Computed values

hybrid DFT (HSE06) gives the point defect Pb_In in ordered In0.25Al0.75P (space group P-43m) (alloy with an ordered atomic arrangement) a nearest-neighbour distance dNN of Pb (neighbour: P), charge -1 of 2.73 angstrom and a displacement of Pb from the lattice site in charge state -1 of 0.03 angstrom.